First-principles data

the gas-phase ion-pair formation e⁻ + GaBr3(NHMe2) → GaBr2(NHMe2)⁺ + Br⁻ + e⁻ was studied in r2SCAN-D4//ωB97X-D3(BJ) (remark: not checked against measurements), where its thermochemical threshold at 0 K equals 6.87 eV. Within ωB97M-V/SMD//B3LYP-D4, the aqueous cleavage of the Si-O bond of Si(CH3)3-OSi(OH)3 (a cluster model of a silylated oxide or low-k film) by HF2⁻ with NH4⁺ (with 3 extra waters treated explicitly, 1 mol L⁻¹ preassembled etchant, direct pathway involving no adduct) (remark: this method missed its lab check) is found to have an electronic energy of the reactant complex relative to the isolated reactants of -52.9 kJ mol⁻¹, an electronic energy of the transition state relative to the separated reactants (Si-F forms, Si-O breaks and H transfer) of 29.3 kJ/mol and a ΔE_elec of the product complex vs. separated reactants of -53.2 kJ mol⁻¹. polar Pca2₁ HfO2 containing Co on 3.12% of cation sites together with compensating O-site vacancies on 1.56% of O sites (stress-free, Hf31CoO63 SQS supercell, one configuration) was studied in DFT-HSE06 (remark: not checked against measurements), where its direction-averaged optical permittivity equals 4.39. Within HSE06-D3(BJ)//r2SCAN+rVV10, the etch reaction ScF3(s) + 2 HBr(g) → ScFBr2(g) + 2 HF(g) of bulk ScF3 in Pm-3m (remark: only r2SCAN+rVV10 has a lab check's verdict) is found to have an overall reaction energy, normalized per atom removed of 3.74 eV. Within harmonic transition-state theory on optB88-vdW//rev-vdW-DF2, CH2OH(ads) → HCHO(ads) + H(ads) on the Cu(111) surface (remark: the same calculation in rev-vdW-DF2 missed its lab check on barriers) is found to have a log10(kf/s⁻¹) at 200 °C of 4.7, a log10(kf/s⁻¹) at 300 °C of 6.3, a log10(kf/s⁻¹) at 400 °C of 7.3 and a log10(k_rev/s⁻¹) at 300 °C, per site at unit coverages of 5.2. Within RPBE//r2SCAN+rVV10, the removal of one surface atom as H2O(g) on rearranged bare β-Ga2O3(010) after HBr adsorption to a coverage of 10.2 nm⁻² (periodic surface cell, 1.37 nm² in area) (remark: not checked against measurements; a rebuilt layer, which a real surface needn't reach; an upper bound) is found to have a ΔE_removal at the most favorable site found, with any ligands drawn from the surface of 0.58 eV. Within DFT-r2SCAN, Lu-doped wurtzite Ga0.75Sc0.25N with Lu on 8.33% of cation sites (stress-free, Ga32Sc12Lu4N48 SQS supercell, one configuration) (remark: not checked against measurements) is found to have an ε11^S (static, ⊥ c) of 10.70 and a static relative permittivity εr along c at constant strain of 13.51. Within DFT (LDA), HfO2 with the monoclinic P21/c structure and 12.5% cationic substitution by Ce (epitaxially strained to the (001) plane of the polar phase at 0% biaxial strain, in its own lowest-energy orientation, single Hf28Ce4O64 SQS) (remark: not checked against measurements) is found to have a ⟨ε^S⟩, static relative permittivity of 19.1, an out-of-plane static dielectric constant (constant strain, long axis parallel to the film normal, twofold axis perpendicular to it) of 16.4, a direction-averaged optical permittivity of 5.32, a lowest principal static dielectric constant at constant strain of 16.1, an intermediate principal component of the static permittivity tensor (clamped) of 20.0 and an ε_max^S (static, largest principal value) of 21.3.